wurtzite AlN (P63mc) was studied in MACE-MPA-0 (machine-learned potential), where its formation energy from the elements equals -1.46 eV atom⁻¹. Measurements on it find a formation enthalpy of -318 kJ/mol, or -1.648 eV/atom (hexagonal, 298 K).